At the PET-OMat-S+D3(BJ) (machine-learned potential) level, MgZn$_5$O$_6$ (P3m1) (ε_[1$\bar{1}$00] = -3%, uniaxial) shows an energy relative to the unstrained structure of 4.064 meV/atom and a σ$_{uniaxial}$ (tensile > 0) of -3.421 GPa. According to MACE-MPA-0 (machine-learned potential), TiAgCoAl (P4mm) has an elastic stiffness constant C$_{44}$ of 68.29 GPa, a Poisson's ratio ν$_H$ in the Hill approximation of 0.311, a longitudinal sound speed in the polycrystalline material of 5.326 km/s, an aggregate shear-wave velocity V$_S$ of 2.787 km/s and a Debye temperature from elastic constants of 379.5 K. At the PBEsol level, SnSi2O6 (C2) shows a ρ of 3.555 g/cm³, an avg. NN distance r$_{NN}$ of 1.659 Å, a unit-cell parameter a of 9.185 Å, a cell length b of 4.854 Å, a lattice constant c of 5.676 Å and a lattice angle β of the conventional cell of 90.75 degrees. According to HSE06, K2HgO2 (I4/mmm) has a calculated minimum direct band gap of 3.542 eV. At the PBE level, CdS (P6$_3$/mmc) shows a ρ of 5.673 g/cm³, an avg. NN distance r$_{NN}$ of 2.766 Å, a unit-cell parameter a of 3.881 Å, a lattice constant c of 6.483 Å and a shortest Cd nearest-neighbor distance of 2.766 Å. In the lab, CdS (hexagonal, P63mc) shows a density of 4.82 g/cm³ (298 K). According to PET-MAD-S 1.6 (machine-learned potential), MoW2Se9 (Cmmm) has a K$_0$ of 65 GPa. At the PBEsol+D3(BJ) level, LuGaO3 (P63/mmc) (+1% biaxial strain in the (0001) plane) shows an energy relative to the unstrained structure of 1.628 meV/atom and a mean biaxial stress (tension positive) of 2.181 GPa. According to PET-OMAD-S (machine-learned potential), Y$_2$ScNbO$_7$ (Cm) (+1.2% (010) biaxial strain) has an energy relative to the unstrained structure of 2.286 meV/atom and a mean biaxial stress (tension positive) of 1.953 GPa. At the PBEsol level, ordered Zr$_{0.75}$Hf$_{0.25}$O$_2$ (Pmmm) (remark: doubtful) shows a m$_h$* (harmonic average over directions) of 0.701 mₑ. According to PBE+D3(BJ), BiScSTe2 (R3m) has a calculated energy band gap of 0.29 eV. According to r2SCAN, ordered PbSe$_{0.5}$Te$_{0.5}$ (P2/m) (P2/m-ordered) has a volume per atom of 32.1 Å3/atom. According to LDA, CoNi$_2$Cu (P4mm) has a N(E) within ~0.2 eV of E$_F$ of 1.139 states/eV per atom, an average Fermi velocity of 2.496 10⁵ m/s, a near-E$_F$ spin polarization of -61.67 % and a largest local magnetic moment (spin contribution) of 1.644 μ_B.